Simulation summary

niobium gallium carbide MAX phase, [0001] axis strained by +1%, remaining dimensions unchanged by PET-OMAD-S (machine-learned potential) -> energy relative to the unstrained cell 1.167 meV/atom, uniaxial stress, positive in tension 2.643 GPa
rock salt terbium monotelluride, (110)-plane biaxial strain: +2%, cell clamped out of plane by MACE-MPA-0 (machine-learned potential) -> energy relative to the unstrained cell 9.368 meV/atom, mean in-plane stress, positive in tension 2.413 GPa
Cu2ZnGeS2Te2 (C2, No. 5), +2.4% isotropic strain within the (001) plane by DFT-r2SCAN -> energy relative to the unstrained cell 8.282 meV/atom, mean in-plane stress, positive in tension 2.392 GPa
gold copper gallium sulfide (AuCu2GaS4) (I-42m, No. 121), -2% isotropic strain within the (001) plane by PET-OMat-S (machine-learned potential) -> energy relative to the unstrained cell 2.421 meV/atom, mean in-plane stress, positive in tension -0.990 GPa
Pd-In compound Pd7In (I4/mmm, No. 139), uniaxially strained by -4.5% along [001] by DFT-PBEsol (remark: doubtful) -> energy relative to the unstrained cell 7.543 meV/atom
AlBN2 (P3m1, No. 156), (0001)-plane biaxial strain: +1.5%, cell clamped out of plane by PET-OMat-S (machine-learned potential) -> energy relative to the unstrained cell 6.384 meV/atom, mean in-plane stress, positive in tension 7.909 GPa
LuCuO2 (R-3m), -0.8% uniaxial strain along [1-100] by DFT-r2SCAN -> energy relative to the unstrained cell 0.621 meV/atom, uniaxial stress, positive in tension -1.258 GPa
In2Te3 (Cmc21), +1% biaxial strain in the (001) plane by rev-vdW-DF2 -> energy relative to the unstrained cell 1.103 meV/atom, mean in-plane stress, positive in tension 0.512 GPa
ordered Sr0.5Ca0.5MgZnGe2 (C222, No. 21), uniaxially strained by +1% along [001] by PET-OMAD-S (machine-learned potential) -> energy relative to the unstrained cell 0.415 meV/atom, uniaxial stress, positive in tension 0.610 GPa
ordered Ga0.75Al0.25P0.5As0.5 (Fmm2, No. 42), (100)-plane biaxial strain: +1.5%, cell clamped out of plane by DFT-PBEsol -> energy relative to the unstrained cell 5.033 meV/atom, mean in-plane stress, positive in tension 2.683 GPa
chalcopyrite copper thiogallate (I-42d, No. 122), (110)-plane biaxial strain: -3.6%, cell clamped out of plane by DFT-r2SCAN -> energy relative to the unstrained cell 34.04 meV/atom, mean in-plane stress, positive in tension -8.620 GPa
Sr3V2O8 (C2), +1.6% biaxial strain in the (001) plane by PET-OMAD-S+D3(BJ) (machine-learned potential) -> energy relative to the unstrained cell 2.867 meV/atom, mean in-plane stress, positive in tension 2.065 GPa
Cs3RbOI2 (Immm, No. 71), (001)-plane biaxial strain: +2%, cell clamped out of plane by DFT (LDA) -> energy relative to the unstrained cell 3.464 meV/atom, mean in-plane stress, positive in tension 0.685 GPa
triclinic CaGe2O5, +1% isotropic strain within the (010) plane by rigid-ion Morse (force field) (remark: doubtful) -> energy relative to the unstrained cell 2.119 meV/atom, mean in-plane stress, positive in tension 2.846 GPa
potassium silver mercury sulfide (KAgHgS2) (C2/m, No. 12), (010)-plane biaxial strain: +3%, cell clamped out of plane by DFT-PBEsol -> energy relative to the unstrained cell 5.142 meV/atom, mean in-plane stress, positive in tension 1.001 GPa
Ru-In compound RuIn3 (P42/mnm, No. 136), (110)-plane biaxial strain: +1.5%, cell clamped out of plane by DFT-r2SCAN -> energy relative to the unstrained cell 6.412 meV/atom, mean in-plane stress, positive in tension 3.019 GPa
ordered GeS0.5Te0.5 (R3m, No. 160), -1.5% isotropic strain within the (0001) plane by optB88-vdW -> energy relative to the unstrained cell 3.109 meV/atom, mean in-plane stress, positive in tension -1.287 GPa
ε-Au3In, applied [010]–[100] shear of +0.75% by PET-MAD-S 1.6 (machine-learned potential) -> energy relative to the unstrained cell 0.088 meV/atom, shear stress 0.180 GPa
cadmium manganese telluride (CdMnTe2) (Cm, No. 8), (001)-plane biaxial strain: +2%, cell clamped out of plane by SevenNet-0 (machine-learned potential) -> energy relative to the unstrained cell 6.672 meV/atom, mean in-plane stress, positive in tension 1.526 GPa
TeSe3O (P1, No. 1), uniaxially strained by +3% along [010] by PET-OMAD-S (machine-learned potential) -> energy relative to the unstrained cell 1.606 meV/atom, uniaxial stress, positive in tension 0.698 GPa
W-Pd-Cu compound WPd3Cu2 (P4/mmm, No. 123), -2% isotropic strain within the (001) plane by DFT-PBEsol (remark: doubtful) -> energy relative to the unstrained cell 8.061 meV/atom
MnPt7 (I4/mmm), +2.25% uniaxial strain along [001], other dimensions held by DFT-PBEsol (remark: doubtful: the k-mesh, or the interpolation on it, may be too coarse) -> energy relative to the unstrained cell 7.846 meV/atom, uniaxial stress, positive in tension 7.480 GPa
CsHgN3O6 (R3, No. 146), -1.5% isotropic strain within the (0001) plane by DFT-PBEsol -> energy relative to the unstrained cell 1.069 meV/atom, mean in-plane stress, positive in tension -0.603 GPa
alpha-TeVO4 (P21/c, No. 14), +1.5% isotropic strain within the (100) plane by PET-OMat-S+D3(BJ) (machine-learned potential) -> energy relative to the unstrained cell 3.041 meV/atom, mean in-plane stress, positive in tension 2.524 GPa